Calculated properties

MgSnAsP [I2$_{1}$2$_{1}$2$_{1}$], Cu$_{\mathrm{i}}$ / the study of a defect (r2SCAN+rVV10, against HSE06's band edges) / formation energy of the defect with the Fermi level at mid-gap, under growth conditions that favour it: 1.02 eV / midgap interstitial formation energy E$_{form}$ relative to the elemental phase: 0.85 eV
Ca2ZrO4 [Pbam], interstitial Cl / the study of a defect (r2SCAN, against HSE06's band edges) / formation energy of the defect with the Fermi level at mid-gap, under growth conditions that favour it: 2.87 eV / midgap interstitial formation energy E$_{form}$ relative to the elemental phase: 1.42 eV
lanthanum heptatantalate (LaTa$_{7}$O$_{19}$) [P-6c2], Mg$_{\mathrm{i}}$ / the study of a defect (r2SCAN, against HSE06's band edges) / formation energy of the defect with the Fermi level at mid-gap, under growth conditions that favour it: -1.97 eV / midgap interstitial formation energy E$_{form}$ relative to the elemental phase: -4.00 eV
ordered MgTe$_{0.5}$Se$_{0.5}$ [R3m], Cu$_{\mathrm{Mg}}$ / the study of a defect (r2SCAN+rVV10, against HSE06's band edges) / formation energy of the defect with the Fermi level at mid-gap, under growth conditions that favour it: 0.61 eV
ordered Ga$_{0.5}$Al$_{0.5}$As$_{0.5}$P$_{0.5}$ [R3m], H$_{\mathrm{i}}$ / the study of a defect (r2SCAN, against HSE06's band edges) / formation energy of the defect with the Fermi level at mid-gap, under growth conditions that favour it: 2.00 eV
ordered Ga$_{0.75}$Al$_{0.25}$P [I-42m], Be$_{\mathrm{i}}$ / the study of a defect (r2SCAN, against HSE06's band edges) / formation energy of the defect with the Fermi level at mid-gap, under growth conditions that favour it: 2.41 eV / midgap interstitial formation energy E$_{form}$ relative to the elemental phase: 2.41 eV
ordered Sr$_{0.25}$Ca$_{0.75}$O [Pm-3m], Zn$_{\mathrm{i}}$ / the study of a defect (r2SCAN, against HSE06's band edges) / formation energy of the defect with the Fermi level at mid-gap, under growth conditions that favour it: 3.54 eV / midgap interstitial formation energy E$_{form}$ relative to the elemental phase: 3.51 eV
ordered Sn$_{0.25}$Ge$_{0.5}$Si$_{0.25}$ [I-42d], Ni$_{\mathrm{i}}$ / the study of a defect (r2SCAN, against HSE06's band edges) / formation energy of the defect with the Fermi level at mid-gap, under growth conditions that favour it: 2.13 eV / midgap interstitial formation energy E$_{form}$ relative to the elemental phase: 1.08 eV
SrO$_{3}$ [Aea2], N$_{\mathrm{O}}$ / the study of a defect (r2SCAN, against HSE06's band edges) / formation energy of the defect with the Fermi level at mid-gap, under growth conditions that favour it: 2.12 eV
3C-silicon carbide [F-43m], Ag$_{\mathrm{i}}$ / the study of a defect (r2SCAN, against HSE06's band edges) / formation energy of the defect with the Fermi level at mid-gap, under growth conditions that favour it: 9.55 eV / midgap interstitial formation energy E$_{form}$ relative to the elemental phase: 9.55 eV
bixbyite indium oxide [Ia-3], Cu$_{\mathrm{i}}$ / the study of a defect (r2SCAN, against HSE06's band edges) / formation energy of the defect with the Fermi level at mid-gap, under growth conditions that favour it: 1.33 eV / midgap interstitial formation energy E$_{form}$ relative to the elemental phase: 1.33 eV
Ruddlesden-Popper strontium orthotitanate, Na$_{\mathrm{Sr}}$ / the study of a defect (r2SCAN, against HSE06's band edges) / formation energy of the defect with the Fermi level at mid-gap, under growth conditions that favour it: 0.51 eV / defect formation energy E$_{f}$ (most stable site, E$_{F}$ at mid-gap, growth conditions favoring the defect): 0.51 eV